First-principles data

- α-cristobalite SiO2(101) with 4.9 single silanols per nm², reaction O-H* + Si2H6 → O-SiH3* + SiH4 (first ligand exchange), 1.63 nm² cell: transition-state theory on ωB97M-V//r2SCAN+rVV10 (remark: r2SCAN+rVV10 missed its lab check on barriers; a lower path may exist) log10 of the rate constant of crossing the barrier in s⁻¹ (from the adsorbed state, 300 °C) -4.2, log10 of the rate constant of crossing the barrier in s⁻¹ (from the adsorbed state, 400 °C) -1.9